Computed values

formula  case  theory  remark  result
W(110) (clean surface)  reaction AlMe2(OiPr) → AlC4H10O* + CH3* (AlMe2(OiPr) = isopropoxodimethylaluminium) at a full inhibitor layer of butanethiol (bound by BuSH → C4H9* + S* + ½ H2; 2.7 per nm²), less one molecule per cell,, 1.48 nm² surface unit cell  optB88-vdW//r2SCAN+rVV10  not checked against measurements  energy of the transition state with respect to the separated reactants -1.89 eV; activation barrier from the adsorbed state 0.26 eV; E_TS(inhibited) − E_TS(uninhibited), each at its best site 0.65 eV; energy of the adsorbed products relative to the separated reactants -2.13 eV
a-SiO2 slab with 4.1 surface OH per nm²  reaction O-H* + MoCl5 → O-MoCl4* + HCl at a full inhibitor layer of trimethoxy(propyl)silane (bound by Si(nPr)(OMe)3 + H* → SiC5H13O2* + CH4O; 2.8 per nm²), less one molecule per cell,, 1.45 nm² surface unit cell  optB88-vdW//r2SCAN+rVV10  not checked against measurements; one patch of a glass that a learned potential made; the slab has a lower form  energy of the transition state with respect to the separated reactants -0.31 eV; activation barrier from the adsorbed state 1.04 eV; E_TS(inhibited) − E_TS(uninhibited), each at its best site 0.31 eV; energy of the adsorbed products relative to the separated reactants -0.51 eV; energy of the separated products relative to the separated reactants -0.16 eV
a-Al2O3 slab with 7.2 surface OH per nm²  reaction PhPO3H2 → C6H6O3P* + H* (by O-H scission; PhPO3H2 = phenylphosphonic acid), 1.11 nm² surface unit cell  optB88-vdW//r2SCAN+rVV10  r2SCAN+rVV10 missed its lab check on barriers; a lower path may exist; one patch of a glass that a learned potential made; other bonds change too; the slab has a lower form  energy of the transition state with respect to the separated reactants -1.61 eV
Ru(0001) (clean surface)  reaction Hf(NMe2)4 → C8H23HfN4* + H* (by C-H scission; Hf(NMe2)4 = tetrakis(dimethylamido)hafnium) at a full inhibitor layer of benzenethiol (bound by PhSH → C6H5* + S* + ½ H2; 1.9 per nm²), less one molecule per cell,, 1.57 nm² surface unit cell  r2SCAN+rVV10  not checked against measurements  energy of the transition state with respect to the separated reactants -1.30 eV; activation barrier from the adsorbed state 0.50 eV; E_TS(inhibited) − E_TS(uninhibited), each at its best site 2.28 eV; energy of the adsorbed products relative to the separated reactants -2.28 eV
a-HfO2 slab with 6.7 surface OH per nm²  reaction O-[C5H13O2Si]* + Hf(NMe2)4 → O-Hf(NMe2)3* + [C5H13O2Si]NMe2* (Hf(NMe2)4 = tetrakis(dimethylamido)hafnium) at a full inhibitor layer of trimethoxy(propyl)silane (bound by Si(nPr)(OMe)3 + H* → SiC5H13O2* + CH4O; 2.5 per nm²), 1.19 nm² surface unit cell  ωB97M-V//r2SCAN+rVV10  not checked against measurements; from a constrained structure, not a true saddle; one patch of a glass that a learned potential made  energy of the transition state with respect to the separated reactants 2.30 eV; activation barrier from the adsorbed state 3.09 eV
amorphous Si3N4 with 4.3 NH2 and 4.3 NH per 100 Å² of surface  reaction [C6H4N3]* + Ru(EtCp)2 → EtCp* + [C6H4N3]Ru(EtCp) (Ru(EtCp)2 = bis(ethylcyclopentadienyl)ruthenium) at a full inhibitor layer of benzotriazole (bound by benzotriazole + NH2* → C6H4N3* + NH3; 3.4 per nm²), less one molecule per cell,, 1.16 nm² surface unit cell  optB88-vdW//r2SCAN+rVV10  not checked against measurements; from a constrained structure, not a true saddle; its edge-sharing tetrahedra may be unusually reactive; one patch of a glass that a learned potential made; the slab has a lower form  energy of the transition state with respect to the separated reactants 4.01 eV; activation barrier from the adsorbed state 5.39 eV
bare Mo(110)  reaction AlEt3 → C6H14Al* + H* (by C-H scission; AlEt3 = triethylaluminium) at a full inhibitor layer of butanethiol (bound by BuSH → C4H9S* + ½ H2; 5.9 per nm²), 1.54 nm² cell  optB88-vdW//r2SCAN+rVV10  not checked against measurements; a structure isn't fully relaxed; from a constrained structure, not a true saddle; the inhibitors move aside, over an unknown barrier  energy of the transition state with respect to the separated reactants 2.65 eV; activation barrier from the adsorbed state 3.37 eV; E_TS(inhibited) − E_TS(uninhibited), each at its best site 4.38 eV
organosilicate glass (SiCOH) with CH3/Si = 2/3 (Si27C18O45H54 model)  reaction Si-O + HF → Si-F + H-O of one molecule with one Si-O bond, for a single site chosen for its low-energy product, bond length 1.64 Å, the Si under attack bound to 3 O and 1 C and the departing O to 2 Si at 134° to that bond  rev-vdW-DF2 on r2SCAN+rVV10 geometries  barely checked against measurements; the glass is a bond-switching model; probably about 0.2 eV too low, to judge by coupled cluster on molecules  TS energy (relative to the isolated molecule and bare glass) 0.75 eV; ΔE‡ relative to the molecule's lowest minimum beside the bond 1.08 eV
Cu(111) (clean surface)  reaction Hf(OtBu)4 → Hf(OtBu)3* + OtBu* (Hf(OtBu)4 = tetrakis(tert-butoxo)hafnium) at a full inhibitor layer of pyridine (bound by pyridine → C5H4N* + ½ H2; 4.7 per nm²), less one molecule per cell,, 1.48 nm² surface unit cell  rev-vdW-DF2//r2SCAN+rVV10  not checked against measurements; a surface atom is drawn up, over an unknown barrier; from a constrained structure, not a true saddle  energy of the transition state with respect to the separated reactants 2.87 eV; activation barrier from the adsorbed state 3.66 eV; E_TS(inhibited) − E_TS(uninhibited), each at its best site 3.22 eV
Cu2O(100) with 5.6 bridging OH per nm² (a model of copper's native oxide)  reaction C6H11O* + H2O → C6H12O + OH* at a full inhibitor layer of 3-hexyne (bound by hexyne + H* → C6H11*; 2.8 per nm²), 1.43 nm² cell  r2SCAN+rVV10  this method missed its lab check on layers' densities and losses; the reference surface relaxed to a lower form  energy of the transition state with respect to the separated reactants 0.27 eV; energy of the adsorbed products relative to the separated reactants 0.11 eV; energy of the separated products relative to the separated reactants 0.49 eV; desorption energy E_des of the gas-phase product 0.37 eV
pristine (100) surface of TiN  reaction [C2H6N]* + Ru(C6H6)(chd) → [C2H6N]Ru(C6H6)* + chd (Ru(C6H6)(chd) = (benzene)(1,3-cyclohexadiene)ruthenium) at a full inhibitor layer of bis(dimethylamino)dimethylsilane (bound by SiMe2(NMe2)2 → SiC4H12N* + C2H6N*; 1.1 per nm²), 1.78 nm² surface unit cell  r2SCAN+rVV10  not checked against measurements; from a constrained structure, not a true saddle; the true top may be higher  energy of the transition state with respect to the separated reactants 1.95 eV
amorphous MoO3 with 4.1 × 10¹⁴ OH/cm² (model of Mo native oxide)  reaction Ru(tmm)(CO)3 → Ru(tmm)(CO)2* + CO (Ru(tmm)(CO)3 = tricarbonyl(trimethylenemethane)ruthenium) at a full inhibitor layer of 3-hexyne (bound by hexyne + H* → C6H11*; 2.7 per nm²), less one molecule per cell,, 1.46 nm² surface unit cell  r2SCAN+rVV10  not checked against measurements; an unconfirmed saddle; one patch of a glass that a learned potential made  energy of the transition state with respect to the separated reactants 1.19 eV; activation barrier from the adsorbed state 1.99 eV; E_TS(inhibited) − E_TS(uninhibited), each at its best site 0.04 eV